[HSE06 on r2SCAN+rVV10 geometries] layered hexagonal (held flat) Al0.75Sc0.25N with compensating vacancies on 4.17% of the cation sites and compensating vacancies on 4.17% of the N sites, fully relaxed, single Al34Sc12N46 SQS (remark: not checked against measurements): valence band edge relative to the wurtzite VBM, with levels aligned at the anions = 0.31 eV, LUMO level relative to the wurtzite phase's LUMO, aligned at the anions = -0.23 eV
[RPBE//rev-vdW-DF2] cyclo[CCHCH2CHCHCHCHCH] adsorbed on Al-terminated θ-CuAl2(001) (remark: the same calculation in rev-vdW-DF2 missed its lab check): ΔE_form (ref. CH4(g) and H2(g)) = 10.79 eV
[scalar-relativistic Hartree-Fock] free pair of neutral chlorine and nickel atoms, lowest electronic state found, relative to the separated-atom limit (remark: not checked against measurements): pair interaction energy at an interatomic distance of 1.8 Å = -0.509 eV
[PBEsol] AgAuZn2 in Fm-3m (remark: not checked against measurements): Drude plasma frequency squared, (ħω_p,D)² = 84.3 eV²
[ωB97M-V/SMD//B3LYP-D4] the aqueous cleavage of the Si-O bond of SiF3-OSi(OH)3 (a cluster model of SiO2) by HF2⁻ with NH4⁺, 3 further explicit waters, etchant at 1 mol/L, its parts already together, associative path (remark: this method missed its lab check): gas-phase electronic component of the free-energy barrier at 25 °C = 124.2 kJ/mol, solvation contribution to the Gibbs free energy of activation (implicit solvent, 25 °C) = -107.2 kJ/mol, ZPE correction to the activation free energy at 25 °C = -3.3 kJ/mol, ΔH‡_thermal (25 °C, excl. ZPE) = -2.0 kJ/mol, −TΔ‡S (25 °C) = 5.1 kJ/mol
[r2SCAN on HSE06 geometries] diamond cubic silicon, platinum on a lattice site, charge +1, spin 1/2, about C3v symmetry, nucleus: Si with 4 Si at 2.35 to 2.36 Å, 3.8 Å from the atom with the most spin, mean of 3 alike (remark: the isotropic part lacks core polarization): ²⁹Si isotropic hyperfine coupling constant = -19.9 MHz, ²⁹Si anisotropic hyperfine parameter b (with A∥ = a + 2b) = -4.07 MHz
[RPBE ΔSCF on r2SCAN+rVV10 geometries] clean Co(0001), surface Co atom (bonded to 9 Co, and to Cl of the adsorbate; 0.1 Å above the adsorbate-free surface's top heavy atom; one of 2 alike) beside intact adsorbed MoO2Cl2, adsorbate coverage of 1.19 per nm² (remark: its lab check passed, but had no case like this; partly dissociated, with a bond stretched by over 18%; at best metastable, as a reacted form is lower; about the mean of a spin-split line): cobalt 2p3/2 core-electron binding energy shift (ΔCEBE) from the same level in the substrate = -0.22 eV
[rev-vdW-DF2] reaction Ru(EtCp)(dmpd)* + O* → Ru(cyclo[C(CHCH3)CHCHCHCH])(dmpd)* + OH* on Ru(0001), dmpd: 2,4-dimethylpentadienyl (remark: this method puts whole depositions too far uphill; an adsorbed state has a lower form, perhaps behind a barrier): energy of reaction with all species adsorbed separately = -2.05 eV
[r2SCAN] polar Pca2₁ HfO2 containing Ca on 3.12% of cation sites together with compensating O-site vacancies on 1.56% of O sites, uniform switching with polar-spacer interchange, (111) film, ε_biax = +2%, one quasirandom Hf31CaO63 cell (remark: the same calculation in r2SCAN+rVV10 missed its lab check; another path to the same state is lower; real films switch at far lower fields): intrinsic coercive field from the maximum slope of the switching path, forward = 10.5 MV/cm, theoretical intrinsic coercivity from the steepest slope of the polarization-reversal path, backward = 9.3 MV/cm
[RPBE on rescaled r2SCAN geometries] orthorhombic IrSi (iridium monosilicide) in Pnma, suspended (001)-oriented film, 0.63 nm in thickness,, 8-atomic-layer slab, both surfaces Si-terminated, unrelaxed spacing of 0.89 Å to the subsurface Ir layer, T = 300 K, transport along [100] (remark: not checked against measurements): ballistic conductance per width G/W at -0.2 eV relative to the Fermi level = 3.55 G₀/nm, ballistic conductance per width G/W at -0.1 eV relative to the Fermi level = 2.15 G₀/nm, ballistic conductance per width G/W at +0.1 eV relative to the Fermi level = 1.81 G₀/nm, ballistic conductance per width G/W at +0.2 eV relative to the Fermi level = 1.67 G₀/nm
[RPBE//rev-vdW-DF2] reaction C2H4* → 2 CH2* on Si-terminated C49-TiSi2(021) (axes a < c < b) (remark: not checked against measurements): energy of reaction with all species adsorbed separately = 0.10 eV
[r2SCAN+rVV10] pristine (0001) face of beta-Si3N4, band of the antisymmetric C-H stretch of CH3 bonded to N (the higher in wavenumber of 2 such; 4 modes per cell) at the reacting site after the step Hf(NEtMe)4 → Hf(NEtMe)3* + NEtMe*, computational cell 1.5 nm² in area (remark: the product may have lower forms): ⟨d⟩ of the stretching bonds = 1.092 Å, Cartesian force constant of the bonded pair projected onto the bond axis = 30.1 eV/Å²
[RPBE-D3//r2SCAN+rVV10] AlMe3 adsorbed on InP(100)-(2×2), ending in P dimers with one H each, coverage 0.72 per nm², reacted: split into AlC2H6 (on P) and CH3 (on P), 1 Al-C bond opened (remark: not checked against measurements; counts from the monomer, though the vapour can be largely dimers; other products may be lower): reactive adsorption energy from the gas (negative if exothermic) = -1.91 eV
[transition-state theory on ωB97M-V//r2SCAN+rVV10] clean monoclinic WO3(001) surface, etch step HCl(g) → Cl (on 1 W) + H (on 1 O) (HCl splitting its H-Cl bond, starting over W and O), periodic surface cell, 1.08 nm² in area (remark: not checked against measurements): log10 of the rate of passing over the activation barrier in s⁻¹ per available site, gas reactant at 1 Torr, 600 °C = 4.2, log10 of the surface reaction rate constant in s⁻¹ at 25 °C, from the adsorbed state = 10.6, log10 of the surface reaction rate constant in s⁻¹ at 250 °C, from the adsorbed state = 11.3, log10 of the surface reaction rate constant in s⁻¹ at 600 °C, from the adsorbed state = 11.7
[r2SCAN+rVV10] 5-atom aluminum nucleus on the clean TiN(100) surface, lowest-energy flat-lying configuration: minimum intra-cluster Al-Al bond length = 2.83 Å, shortest bond length to surface N = 1.94 Å, q_B(cluster) = 1.98 e, sum of the Hirshfeld spin moments of the cluster atoms = 0.0 μ_B, binding energy of the cluster to the surface, relative to the free cluster in the same frozen geometry (positive if bound) = 9.56 eV
[PBEsol] cubic Ir (iridium) in Fm-3m, zinc replacing iridium at the pure edge (1/2)⟨110⟩ dislocation, Burgers vector b = 1/2⟨110⟩, ξ = ⟨112⟩, glide on (111), linear defect density of 1 per 9.4 Å: Zn nearest-neighbour distance at the dislocation core = 2.59 Å, net charge of Zn at the dislocation core from Löwdin population analysis = 1.01 e, separation between the most favourable binding site and the centre of the dislocation core = 3.4 Å, Voronoi excess volume of its most favourable core site before segregation = 8.3 %